Simulation summary

r2SCAN+U gives BaEr2CoO5 (Immm) an average Bader charge of Ba of 1.54 e, an average Bader charge of Er of 2.14 e, an average Bader charge of Co of 1.31 e and an average Bader charge of O of -1.43 e.
r²SCAN gives La2PdAu4Ga3 (P-4m2) an average Bader charge of La of 1.68 e, an average Bader charge of Pd of -0.40 e, an average Bader charge of Au of -0.99 e and an average Bader charge of Ga of 0.33 e.